At the r2SCAN level, monoclinic Ba2BiTaO6 shows a mean atomic volume of 15.8 A^3/atom.
At the GAM level, Sr2IrCd2 (C2/m) shows a formation energy per atom of 0.03 eV/atom.
According to r2SCAN, W5Mn3 (I4/mmm) (remark: doubtful) has a K_0 of 225 GPa.
According to PBEsol, In2AlBAs4 (Amm2) has a R(589 nm) of 37.49 %, a refractive index at a wavelength of 589 nm of 3.902, an Im(ñ) at 589 nm of 0.969, a refractive index at a wavelength of 193 nm of 1.129 and an Im(ñ) at 193 nm of 2.440.